Computed values

We ran HSE06 on r2SCAN geometries on an O atom (bonded to 1 In, 1 Ga and 1 Zn at 1.83 to 2.25 Å) in non-crystalline In–Ga–Zn oxide with [In]:[Ga]:[Zn] = 3:2:1 (defect-free, quenched sample 4) (remark: such values missed their lab check; a learned potential made the glass) and found that its ¹⁷O quadrupole coupling constant (C_Q) is 5.39 MHz. When InGaZnO₄:Si (R3m) at a doping concentration of 4.9×10²⁰ cm⁻³ (4% of Ga replaced) (crystal with Ga and Zn in separate layers, periodic array of neutral dopants, at the undoped r2SCAN lattice, no spin-orbit coupling) is calculated with r²SCAN (remark: the same calculation in HSE06 missed its lab check), the optical bandgap increase with E_F raised rigidly in the undoped host bands to give the same electron count is 0.794 eV, the rigid-band electron optical effective mass of the undoped host at equal carrier density is 0.354 m_0 and the unscreened plasma energy of the undoped host in the rigid-band approximation at the same electron concentration is 1.38 eV. When Zn interstitial at the Ga-core Lomer dislocation in GaAs (gallium arsenide) [F4̄3m] (Burgers vector 1/2⟨110⟩, line along ⟨110⟩, glide plane (001), core structure: 5/7 ring, one defect per 16.0 Å of line) is calculated with r²SCAN (remark: this method missed its lab check in Si; may be much too strong, as the cell's other dislocations add to the shear; includes the potential of a charged line, which depends on the cell; the crystal between the cell's cores is strongly sheared), the E_b to the dislocation (E_b > 0 attractive), E_F − E_VBM = 0.24 eV is 1.42 eV and the E_b to the dislocation (E_b > 0 attractive), E_F − E_VBM = 0.37 eV is 1.42 eV. When wurtzite-type AlN with strontium substituted on 25% and hafnium on 25% of the cation sites (stress-free, one quasi-random Al24Sr12Hf12N48 cell, lowest unconstrained path found for polarization reversal in 48 formula units) is calculated with HSE06 on r2SCAN+rVV10 geometries (remark: not checked against measurements; the path passes a structure below both polar states), the transition-state energy for polarization switching, relative to the initial polar state is 13.7 meV per formula unit. When one impact of a neutral 25 eV Cl atom on monolayer MoS₂ (incident along the normal, on a line that passes 1.44 Å from S at the top and 1.89 Å from S at the top, slab at 0 K, at the moment of the greatest force on the projectile) is calculated with RPBE on r2SCAN geometries (remark: not checked against measurements; one trajectory, not a mean), the PE vs. resting slab + distant projectile is 10.25 eV. When W replacing Ge in rutile germania (charge +1, 1 unpaired electron, no free-carrier scattering, 1e20 defects/cm³, averaged over directions) is calculated with r2SCAN + T-matrix and Boltzmann transport (remark: this method missed its lab check on dopants that give free carriers; the defect's scattering is probably a little low; leaves out scattering by the defect's spin or reorientation), the phonon thermal conductivity at 300 K with defect-induced force-constant changes but no mass difference is 49.9 W/(m K). We ran r2SCAN+rVV10 on the reaction 2 N(surface) + 3/2 O2(g) → 3 O(surface) + N2(g) on initially bare GaN(10-10), after replacing 2 N by 3 O at 3.0 places per nm² (0.99 nm² cell) (remark: not checked against measurements) and found that its integral reaction energy at this coverage, averaged from zero coverage is -8.55 eV. When Ir self-diffusion along the Σ11 (113)[1-10] symmetric tilt grain boundary in fcc Ir is calculated with PBEsol (remark: the same calculation in r2SCAN missed its lab check), the diffusion activation energy along [11̄0], including any defect formation is 2.83 eV, the diffusion activation energy along [332̄], including any defect formation is 4.16 eV and the change in diffusion activation energy from bulk to boundary (direction of lowest activation energy) is -1.88 eV. We ran ωB97X-D3(BJ) on the gas-phase ligand exchange Ir(hfac)(CO)2 + Zn(C2H5)2 → Ir(C2H5)(CO)2 + Zn(C2H5)(hfac) (hfac: hexafluoroacetylacetonate) and found that its activation entropy ΔS‡ at 298 K and 1 bar relative to the separated reactants, singlet path is -188.9 J/(mol K) and its ΔZPE‡, singlet, vs. separated reactants is 0.7 kJ mol⁻¹. When the surface reaction AlH(CH₃)₂(ads) → Al(CH₃)₂(ads) + H(ads) on Al/Sc-terminated Al₃Sc(111) with 10.3 Sc adatoms per nm² (1.16 nm² cell) is calculated with RPBE//rev-vdW-DF2 (remark: this method puts whole depositions too far uphill; the program warned about an electronic state; it may split as it lands), the reaction energy for separately adsorbed reactants and products is -0.52 eV. When the band of the antisymmetric Si-Cl stretch of Cl bonded to Si (2 modes per cell) at the reacting site after the step O-SiMe3* + SiCl4 → O-SiCl3* + SiMe3Cl (earlier: SiMe3(NMe2) binds at O-H and loses NMe2 as HNMe2) on OH-terminated α-cristobalite SiO₂(101) with 4.9 single Si-OH groups per nm² (1.6 nm² cell) is calculated with HSE06-D3(BJ) (remark: not checked against measurements; the product may have lower forms), the out-of-plane IR intensity per cell is 0.3 km/mol. We ran HSE06 on a Zr atom (bonded to 7 O at 2.21 to 2.67 Å and 1 Zr at 3.68 Å; 2.0 Å from the defect's centre; 2.4 Å into the amorphous ZrO2 from the interface) at an O vacancy (charge -2; 4.2 Å into the amorphous ZrO2 from the interface) in a stack of all-amorphous ZrO₂-on-Al₂O₃ stack (remark: one small model of the interface) and found that its IAO-derived net atomic charge q(Zr) in the ground state is 1.07 e. When Co replacing Al in AlN (aluminum nitride) (charge +1, spin 5/2, about C3v symmetry, nucleus: N with 1 Co at 1.90 Å and 3 Al at 1.92 Å, 1.9 Å from the atom with the most spin, mean of 4 alike) is calculated with DD-PBE0 on HSE06 geometries, the a_iso(¹⁴N) is 5.89 MHz, the axial part b of the ¹⁴N hyperfine interaction (A∥ = a_iso + 2b) is 1.93 MHz, the e²Qq/h (¹⁴N) is 1.21 MHz and the atomic spin population (Voronoi partitioning) is 0.374 electrons. When a 4-atom Sb nanocluster on a bare rutile TiO₂(110) support (lowest form found, unreacted with the surface) is calculated with r2SCAN+rVV10 (remark: this method missed its lab check; depends on the slab's thickness), the binding energy per atom relative to isolated adatoms (positive = bound) is 1.17 eV, the ΔE for detaching one adatom to infinite separation on the surface is 1.40 eV, the energy released per atom on forming the adsorbed cluster from free gas-phase atoms (positive if exothermic) is 2.47 eV and the E_frag (2 + 2 atoms, fragments adsorbed) is 1.98 eV. When a Ga atom (bonded to 4 O; 3.93 Å from the defect) at interstitial H (charge -1; as a hydroxyl; nearest metals Ga at 2.4 Å, Ga at 2.6 Å, In at 2.6 Å, Ga at 2.7 Å and In at 3.0 Å) in amorphous In-Ga oxide (In:Ga = 1:2) is calculated with HSE06 on r2SCAN geometries (remark: such values missed their lab check; a learned potential made the glass; metals trap two of the electrons, and in HSE06 such forms are almost never as stable as charge +1), the nuclear quadrupole coupling constant C_Q of ⁷¹Ga is 19.7 MHz. We ran r²SCAN on an unsaturated bond on a Ga atom bonded to three N atoms, close to the interface of SiO₂ on the polar faces of Al₀.₂₅Ga₀.₇₅N (0.6 Å into the Al0.25Ga0.75N from interface 1, the metal face, (0001), of Al0.25Ga0.75N against SiO2, total charge 0, reaction: among the atoms of Ga-H + H2O, a step that breaks Ga-H and O-H and forms Ga-O and H-H) (remark: one path at one site in one model; not checked against measurements) and found that its initial-state energy E_IS referenced to the isolated neutral passivated dangling bond and H₂O(g) is -2.30 eV and its final-state energy relative to the isolated neutral passivated site and gas-phase H₂O is -1.32 eV. When Tc replacing Ga in GaP (gallium phosphide) (charge -1, spin 1/2, about C3v symmetry, nucleus: P with 1 Tc at 2.29 Å and 3 Ga at 2.34 to 2.37 Å, 2.29 Å from the atom with the most spin, mean of 3 alike) is calculated with HSE06 (remark: the isotropic part lacks core polarization), the eigenvalue of A(³¹P) closest to zero is -39.3 MHz, the intermediate-magnitude principal value of the ³¹P hyperfine tensor is -43.4 MHz and the ³¹P HFC A_zz (principal value of largest magnitude) is -43.6 MHz. We ran HSE06 on r2SCAN geometries on Fe on Al's site at the Sb core of the 30° Shockley partial in AlSb [F-43m] (Burgers vector 1/6⟨112⟩, line along ⟨110⟩, glide plane (111), core structure: glide set, with its core atoms paired along the line, one defect per 17.5 Å of line) (remark: not checked against measurements) and found that its lowest-formation-energy charge state in the dislocation core, E_F at midgap is -1 e, its ground-state charge of the defect in bulk material away from the dislocation, E_F at the middle of the band gap is -1 e and its bulk defect level (0/-1) above E_v is 0.28 eV. We ran transition-state theory on RPBE//r2SCAN+rVV10 on the etch step (*Ge)2(*SiH)Ge• + CH3F(g) → (*Ge)2(*SiH)GeF + CH3(g) (the dangling bond taking F from CH3F) on Si₀.₅Ge₀.₅(100)(2×1) with two H per dimer (one on each atom) (1.22 nm² cell) (remark: r2SCAN+rVV10 missed its lab check on barriers; one random arrangement of the alloy; semilocal DFT tends to lower or remove radicals' barriers) and found that its base-10 logarithm of the reaction rate in s⁻¹ per unoccupied site, starting from the gaseous reactant at 1 Torr and 25 °C is -11.8, its base-10 logarithm of the reaction rate in s⁻¹ per unoccupied site, starting from the gaseous reactant at 1 Torr and 250 °C is -4.9 and its base-10 logarithm of the reaction rate in s⁻¹ per unoccupied site, starting from the gaseous reactant at 1 Torr and 600 °C is -0.9. We ran HSE06-D3(BJ)//r2SCAN+rVV10 on the reaction GeH3SiH3(g) → GeH3* + SiH3* (dissociative adsorption) at the two atoms of one dimer (bare Si and bare Si) on otherwise saturated H/Si(001)-(2×1) surface (2.36 nm² cell) (remark: not checked against measurements) and found that its pre-reaction adsorption energy (negative = energetically favorable) is -0.70 eV and its E_rxn of the product vs. separated reactants is -2.91 eV. When the CoSi₂(001)/Pca2_1-Hf₀.₅Zr₀.₅O₂(001)/CoSi₂(001) junction in short circuit with Si termination of both electrodes (8 cation planes thick, ordered alloy, fluorite-type CoSi2 strained to fit the film, abrupt single-domain model, polarization counted from cubic fluorite, with 1/2 O removed and 1/2 F added for each outermost cation at its top interface, polarized toward the top interface) is calculated with TASK on r2SCAN+rVV10 geometries (remark: the same calculation in HSE06 missed its lab check; the electrode is strained by up to 5.1%), the conduction-band offset from the electrode Fermi level (P away from the interface) is 1.97 eV, the n-type Schottky barrier with polarisation pointing towards the interface is 2.28 eV, the hole SBH at the interface on the tail side of the polarization vector is 3.35 eV and the φ_Bp at the interface where P points from the film into the electrode is 3.05 eV. When the elementary step *Ti(CH₃)Cl₂ → *Ti(CH₃)Cl + *Cl on the Si/Ti-terminated (131) facet of TiSi₂ (C54 structure, a < b < c) is calculated with rev-vdW-DF2 (remark: this method missed its lab check), the activation barrier relative to the adsorbed reactant is 0.77 eV. We ran r2SCAN+rVV10//rev-vdW-DF2 on atomic Cl adsorbed on Co/Si-terminated CoSi(100) precovered with 2.6 acac per nm² (1.56 nm² cell, acac: acetylacetonate) (remark: the same calculation in rev-vdW-DF2 missed its lab check on clean surfaces; the slab's lower magnetic state isn't used; the clean surface's cell may differ in width) and found that its change in adsorbate binding energy from the clean surface (positive = weakened, negative = strengthened) is 0.16 eV. When C replacing O neighboring C replacing Al in sapphire (aluminum oxide) (in its lowest form at each charge) is calculated with r²SCAN (remark: not checked against measurements), the (1-/3-) transition level above the valence band is 4.83 eV, the pressure coefficient of the (-1/-3) transition level relative to the valence band maximum is 37 meV/GPa and the linear pressure coefficient of E_CBM − ε(-1/-3) is 13 meV/GPa. When the etch step COF2(g) → COF (on 1 N) + F (on 1 Si) (COF2 breaking its C-F bond) on bare β-Si3N4(10-10) (1.32 nm² cell) is calculated with r2SCAN+rVV10 (remark: not checked against measurements; a higher saddle may lie on the way; a lower path may exist), the E_a (from the adsorbed state) is 0.75 eV, the transition-state energy relative to the separated reactants is -0.26 eV and the reverse activation barrier is 1.78 eV. When the reaction Hf(C2H5)3* + F* → Hf vacancy + HfF(C2H5)3(g) at a top Hf atom (originally bonded to 6 F) on amorphous HfOF2 (1.39 nm² cell) is calculated with RPBE//r2SCAN+rVV10 (remark: not checked against measurements; one site of one small amorphous model), the E_des of the etch product is -0.35 eV. We ran rev-vdW-DF2 on SiCl₂I₂ on (010)-oriented NiSi with a mixed Ni/Si terminating layer (crystal axes chosen so that b < a < c) and found that its adsorption-induced change in zero-point energy is 0 eV, its total net Bader charge summed over the adsorbate atoms is -0.07 e, its ΔΦ upon adsorption (1 adsorbate per 1.16 nm²) is -0.41 eV and its highest-frequency harmonic mode of the adsorbate is 549 cm-1. When K replacing Ga in ordered Ga₀.₁₂₅Al₀.₈₇₅N [Cm] (an ordered alloy) is calculated with HSE06 (remark: the host's gap may be too narrow), the (2+/1+) double donor level above the valence band is 0.51 eV, the (2+/1+) double donor level below the conduction band is 4.72 eV, the (1+/0) donor level above the valence band is 1.16 eV, the (1+/0) donor level below the conduction band is 4.07 eV, the (0/1-) acceptor level above the valence band is 1.66 eV and the (0/1-) acceptor level below the conduction band is 3.57 eV. When Ni replacing Si in beta-silicon carbide (3C polytype, charge +1, spin 1/2, about C3v symmetry, nucleus: Si with 4 C at 1.87 to 1.91 Å, 3.08 Å from the atom with the most spin, mean of 6 alike) is calculated with HSE06 (remark: the isotropic part lacks core polarization), the Fermi-contact hyperfine coupling a for silicon-29 is -5.04 MHz and the ²⁹Si anisotropic hyperfine parameter b (with A∥ = a + 2b) is -0.30 MHz. When CCHCHCHCC(ads) on Si-terminated t-WSi₂(112) with preadsorbed Si (14.5 nm⁻²) (1.24 nm² cell) is calculated with rev-vdW-DF2 (remark: the surface itself rearranges; the layer rearranges into a higher form than its reference, and a lower one may exist; the search may have missed a lower arrangement of the layer), the nearest-neighbour C_ads–Si_surf distance is 1.85 Å, the max. C-C bond length (adsorbate) is 1.43 Å and the d_max(C-H) within the adsorbate is 1.10 Å. When antipolar orthorhombic (Pbca) Hf₀.₅Zr₀.₅O₂ doped with 6.25 cat.% Ba, charge-compensated by oxygen vacancies on 3.12% of the O sites (clamped to the polar phase's (001) plane at -2% biaxial strain, in its own lowest orientation, one quasi-random Hf15Zr15Ba2O62 cell) is calculated with r2SCAN+rVV10, the Bader charge of Ba (average) is 1.54 e, the Bader charge of Hf (average) is 2.72 e, the Bader charge of Zr (average) is 2.67 e and the Bader charge of O (average) is -1.35 e. When the 13 O atoms (those within 4 Å of the defect) at an O vacancy holding one H (charge +1; as H on metal; the missing O was bonded to 1 In and 2 Zn; nearest metals Zn at 1.7 Å, Zn at 1.9 Å, In at 2.2 Å, Zn at 3.3 Å and Zn at 3.5 Å) in amorphous In-Zn mixed oxide with a molar In-to-Zn ratio of 1:1 is calculated with r²SCAN (remark: not checked against measurements; a learned potential made the glass; without the cell's charged background, about 0.2 eV higher per unit of positive charge), the mean O 1s binding energy shift in the initial-state approximation, relative to the same atoms without the defect is 0.18 eV.